{"compound": "Lu", "space_group": "P63/mmc", "method": "PBEsol", "density of states within about 0.2 eV of the Fermi energy [states/eV per atom]": 1.590, "Fermi-surface average of vF [10⁵ m/s]": 3.323}
{"compound": "Ge₂CO₆", "space_group": "C2, no. 5", "method": "PBEsol", "hole eff. mass (directional harmonic avg.) [m_0]": 3.528}